DFT results

slab of Pca2_1 Hf₀.₅Zr₀.₅O₂(111) in contact on both sides with the (111) surface of short-circuited rhodium electrodes, 6 cation planes thick, ordered alloy, fcc Rh strained to fit the film, abrupt single-domain model, polarization counted from cubic fluorite, polarized from bottom to top, with one O vacancy just above cation plane 5 from the bottom (by its place in the cubic fluorite), on a site that is fourfold in the bulk, one per 45 Å², neutral cell by PBEsol with a finer k-mesh on r2SCAN+rVV10 geometries (remark: not checked against measurements) -> formation energy of a vacancy with respect to O₂ at 0 K, without correction 5.35 eV